DFT results

Q: What does DFT-HSE06 give for K2PtAs2 in Cmcm?
A: The theoretical least direct gap is 0.97 eV.

Task: estimate the r2SCAN+rVV10, against HSE06's band edges result for a P_S center in Al2SeS2 in I4_1md.
Answer: defect's donor level, below the conduction-band bottom 2.93 eV, dopant's acceptor level above the valence-band top 1.47 eV and defect's deepest level, from the nearer band edge 1.47 eV

Task: estimate the a hydrogen-like model (on r2SCAN's band mass) result for a F_O center in β-Ga2O3 in C2/m (remark: a hydrogen-like estimate).
Answer: defect's deepest level by HSE06, from the nearer band edge 0.03 eV and dopant donor level below the conduction-band bottom, by HSE06 0.03 eV

Q: What does DFT-r2SCAN give for the cesium sodium palladium arsenide CsNaPd4As4 in C2/m?
A: The volume is 23.0 Å³ per atom.

Task: estimate the HSE06+D3 result for YBi4O4Cl7 in P-1.
Answer: theoretical least direct gap 4.36 eV, density 6.17 g/cm³ and energy above competing phases 27 meV/atom

Q: What does our DFT code (r2SCAN, Freysoldt) give for Si incorporated into Al36Ga12N48?
A: The (+/−) depth is -0.476 eV, the correlation energy U is 1.05 eV and the optical ionisation energy is 0.589 eV.

Q: What does r2SCAN+rVV10 give for LiSrBr2Cl in Pnma?
A: The density is 3.83 g/cm³, the energy above competing phases is 11 meV/atom and the cohesive energy is 3.88 eV/atom.

Q: What does DFT-r2SCAN give for a (010) slab of cesium tantalum niobium sulfide CsTaNbS4 in Cmm2?
A: The work function is 0.79 eV.

Task: estimate the r2SCAN+rVV10 result for TlMg2H2F7 in Amm2.
Answer: density 4.31 g/cm³, energy above competing phases 111 meV/atom and cohesive energy 4.14 eV/atom

Task: estimate the DFT-r2SCAN result for the lithium magnesium sulfide Li2Mg3S4 in R-3m.
Answer: density 2.38 g/cm³, energy above competing phases 19 meV/atom and cohesive energy 3.84 eV/atom

Task: estimate the DFT code (PBEsol) result for Ge: germanium with 1 O, 2 P and 1 H added, and 2 Ge removed, in charge state +1, structure be936c.
Answer: energy from the start 0.36 eV

Q: What does DFT-r2SCAN give for a (001) slab of Lu-Ac-Ir compound Lu3AcIr4 in P4/mmm?
A: The work function is 1.93 eV.

Q: What does r2SCAN+rVV10 give for the KPbOF(001) surface in P4/nmm?
A: The semilocal ionisation energy is 4.81 eV and the semilocal electron affinity is 1.57 eV.

Task: estimate the DFT-r2SCAN result for interstitial H in Sc3MgNi2Ag in P4/nmm.
Answer: binding energy of one added H atom 1.01 eV, volume that one added H atom takes up -0.5 Å³ and change of the cell's net moment with one H atom added 0.00 μB

Q: What does DFT-r2SCAN give for a (112) slab of Mg-Ga compound Mg2Ga in I4/mcm?
A: The work function is 3.88 eV.

Q: What does HSE06, with the vacuum from r2SCAN+rVV10 give for the (010) surface of CuAlSeS in Pmc21?
A: The ionisation energy by HSE06 is 5.52 eV and the electron affinity by HSE06 at the most stable face is 3.22 eV.

Task: estimate the DFT-r2SCAN result for the lithium zirconium osmium silicide LiZr2Os3Si3 in Amm2.
Answer: density 10.33 g/cm³, energy above competing phases 59 meV/atom, cohesive energy 6.34 eV/atom and states at Fermi level 0.21 per eV per atom

Task: estimate the DFT-r2SCAN result for the lithium barium zinc phosphide Li3Ba3Zn2P2 in R3m.
Answer: theoretical band gap 0.00 eV

Q: What does r2SCAN+rVV10 give for La2GeI2 in P3m1?
A: The barrier to sliding is 1.17 meV/Å².

Q: What does VASP (PBE) give for silver deposited at 0.02 monolayers per second on the (100) surface of palladium held at 300 K and +2% strain?
A: The terrace barrier is 0.507 eV, the descent barrier is 0.491 eV, the log10 of the islands per cm² is 12.37, the seed left bare at 1 ML is 12.3 % and the atoms swapped into the seed is 0.0 %.

Task: estimate the DFT-r2SCAN result for the zirconium indium nitride Zr4In5N3 in P-3m1.
Answer: magnetic moment 0.00 μB per atom

Task: estimate the DFT-r2SCAN result for NbCuB in Cmcm.
Answer: density 8.01 g/cm³, cohesive energy 5.94 eV/atom and states at Fermi level 0.374 per eV per atom

Q: What does r2SCAN (on a learned potential's structures, which DFT didn't relax again where its forces were small, with any size correction from that potential's own relaxations) give for Na3PO4 in R3c (ion: Na, by: vacancy, directions: 1)?
A: The migration barrier for Na by vacancies is 0.03 eV.

Q: What does VASP (PBEsol with hybrid band edges) give for MoTe2:Sb ([Sb] = 10^20.1 cm⁻³, growth temperature 800 °C, anion share 0) (remark: in holes, at the solubility limit)?
A: The log10 of the doping limit per cm³ is 18.19.

Task: estimate the DFT-r2SCAN result for NaSbF6 in R-3.
Answer: theoretical band gap 6.31 eV

Q: What does DFT-PBE give for the (001) surface of ScZrTe6 in Pm?
A: The surface energy is 0.02 J/m².

Task: estimate the DFT-r2SCAN result for the gallium rhodium chloride GaRhCl6 in P4_332.
Answer: magnetic moment 0.00 μB per atom

Q: What does HSE06 multiphonon and radiative capture coefficients in Shockley-Read-Hall statistics give for Ba in 30 nm of Al6Ga16In14N36?
A: The log10 of the SRH lifetime is -8.15 s.

Task: estimate the vdW-DF-cx result for the sodium titanium sulfide NaTi2S4 in R3m.
Answer: volume 18.3 Å³ per atom

Task: estimate the DFT-r2SCAN result for C14 HfAl2 in P63/mmc.
Answer: formation energy -0.51 eV per atom

Q: What does our DFT code (PBEsol) give for Si: the Si(001) surface with 3 O added, structure ad2bbe?
A: The energy from the start is 0.30 eV.

Task: estimate the DD-r2SCANH with spin-orbit coupling result for the tantalum rhenium oxide TaReO6 in R-3.
Answer: theoretical band gap 2.15 eV